Calculated properties

YScIn2N4(010) slab (space group No. 11), 5.0 Å film
functional: r2SCAN+SOC
remark: doubtful: it includes the strain energy of another functional's geometry
surface energy σ: 2.15 J/m²

TiNbGe (space group P-62m), (10-10) surface, 5.9 Å film
functional: hybrid DFT (HSE06)
remark: doubtful: it includes the strain energy of another functional's geometry
surface energy σ: 2.58 J/m²

Ti4CoGe3(101) slab (space group No. 140), 6.6 Å film
functional: SevenNet-0 (machine-learned potential)
surface energy σ: 1.70 J/m²

Sc3InGaN5 (space group Imm2), (010) surface, 4.5 Å film
functional: hybrid DFT (HSE06)
surface energy σ: 0.99 J/m²

Ti2CoGa3 (space group P63/mmc), (10-10) surface, 8.7 Å film
functional: DFT (r2SCAN)
surface energy σ: 1.57 J/m²

BaCaSb (space group P4/nmm), (100) surface, 7.4 Å film
functional: DFT (r2SCAN)
surface energy σ: 0.47 J/m²

rock salt InAs(110) slab (space group No. 225), 4.0 Å film
functional: DFT (PBEsol)
surface energy σ: 0.53 J/m²
lab value: InAs (F-43m): surface energy = 0.43 J/m² (single crystal, (110) face, indentation)

GdCuGe(11-20) slab (space group No. 194), 4.2 Å film
functional: DFT (r2SCAN)
surface energy σ: 1.43 J/m²

Pt8Te(001) slab (space group No. 139), 4.0 Å film
functional: DFT (r2SCAN)
surface energy σ: 1.64 J/m²

RhCoZnSn(110) slab (space group No. 216), 4.3 Å film
functional: hybrid DFT (HSE06)
remark: doubtful: it includes the strain energy of another functional's geometry
surface energy σ: 1.11 J/m²

Fe2P2O7(010) slab (space group No. 12), 8.0 Å film
functional: PET-OMat-S (machine-learned potential)
surface energy σ: 0.67 J/m²

NbW4Mo(010) slab (space group No. 38), 9.5 Å film
functional: PET-MAD-S 1.6 (machine-learned potential)
surface energy σ: 3.81 J/m²

Y3Cu(110) slab (space group No. 123), 12.2 Å film
functional: SOGGA
remark: doubtful: it includes the strain energy of another functional's geometry
surface energy σ: 1.10 J/m²

Ca2AlSi(010) slab (space group No. 38), 19.9 Å film
functional: HISS
remark: doubtful: it includes the strain energy of another functional's geometry
surface energy σ: 0.93 J/m²

Ca4ZnAl (space group P4/mmm), (110) surface, 5.2 Å film
functional: DFT-LDA
remark: doubtful: it includes the strain energy of another functional's geometry
surface energy σ: 0.67 J/m²

Ta2NbMo8(001) slab (space group No. 12), 6.8 Å film
functional: PET-OMat-S (machine-learned potential)
surface energy σ: 3.11 J/m²